| crystal | case | theory | remark | interface distance d from the film's terminal cations to the electrode's first atomic layer [angstrom] | buckling Δz of the first electrode plane [angstrom] | Bader charge per unit area of the electrode half nearer the interface [e/nm²] | mean Bader charge on the outermost oxygen atoms of the film [e] | greatest out-of-plane protrusion of the film's O atoms past its interfacial cation layer [angstrom] |
|---|---|---|---|---|---|---|---|---|
| short-circuited Pt/PbTiO3/Pt heterostructure (tetragonal P4mm film, all layers (001)-oriented) | 17 cation planes thick, ending in PbO, fcc Pt strained to fit the film, single domain, with Ba in place of all the outermost cations at its top interface, polarized away from the top interface, at the interface that the polarization points toward | r2SCAN+rVV10 | not checked against measurements; an interface reacted | 2.68 | 0.04 | -2.04 | -1.16 | -0.44 |